First-principles data

| crystal | case | functional | result |
|---|---|---|---|
| first transition state in the aqueous oxidation of the Si-P bond of SiH2(OH)-PH2 (a cluster model of phosphorus-doped silicon) by peracetic acid with HF | 3 further explicit waters, etchant at 1 mol/L, its parts already together, multistep oxidation; at this point: Si-O forms and H transfer | B3LYP-D4/C-PCM | Si–P_LG distance (LG: leaving group) 2.270 Å; absolute value of the imaginary frequency 315 cm^-1; r(Si–O, forming) 2.070 Å; angle θ between the incipient bond and the bond to the leaving group (LG) 88 ° |
| third transition state in the aqueous cleavage of the Si-P bond of Si(OH)3-PH2 (a cluster model of phosphorus-doped silicon) by HF2⁻ | 3 further explicit waters, etchant at 1 mol/L, associative path; at this point: H transfer | B3LYP-D4/C-PCM | Si–P_LG distance (LG: leaving group) 3.925 Å; absolute value of the imaginary frequency 1121 cm^-1 |